Computed values

According to DFT (r2SCAN), NaSm₃GeS₇ (space group P6₃) has a mean Bader basin volume (Na) of 7.5 Å³, a mean Bader basin volume (Sm) of 17.8 Å³, a mean Bader basin volume (Ge) of 11.8 Å³ and a mean Bader basin volume (S) of 26.7 Å³.
According to DFT (r2SCAN), ordered Cd₀.₅Zn₀.₅S (space group Pna2₁) has a mean Bader basin volume (Cd) of 20.1 Å³, a mean Bader basin volume (Zn) of 13.3 Å³ and a mean Bader basin volume (S) of 27.9 Å³.
According to DFT (r2SCAN), Ba2LaTaO6 (space group R-3) has a mean Bader basin volume (Ba) of 23.7 Å³, a mean Bader basin volume (La) of 17.8 Å³, a mean Bader basin volume (Ta) of 9.0 Å³ and a mean Bader basin volume (O) of 14.6 Å³.
At the DFT (r2SCAN) level, AgTaO₃ (space group R3̄c) shows a mean Bader basin volume (Ag) of 16.4 Å³, a mean Bader basin volume (Ta) of 8.8 Å³ and a mean Bader basin volume (O) of 11.8 Å³.